DFT results

compound	space group	functional	result
YFe11Al	P4/nmm	DFT-r2SCAN	bulk modulus 119 GPa
AgCuAl2S4	I-4	DFT-r2SCAN	bulk modulus 79 GPa
rhombohedral ThNa6K2Te6	R-3, No. 148	r²SCAN+rVV10	bulk modulus 26 GPa
(110)-oriented orthorhombic C3S2 surface	Cmce, No. 64	r²SCAN+rVV10	surface energy 0.1 J/m²